DFT results

1. gas-phase dissociative ionization e⁻ + InHEt2 → InEt2 + H⁺ + 2 e⁻: ωB97M-V//ωB97X-D3(BJ) (remark: not checked against measurements) thermodynamic energy threshold E<sub>thr</sub> at 0 K 16.48 eV
2. the gas-phase ion-pair formation e⁻ + InMe2(acac) → InMe2⁺ + acac⁻ + e⁻, acac: acetylacetonato: B2GP-PLYP-D3(BJ)//ωB97X-D3(BJ) (remark: not checked against measurements) thermodynamic energy threshold E<sub>thr</sub> at 0 K 7.21 eV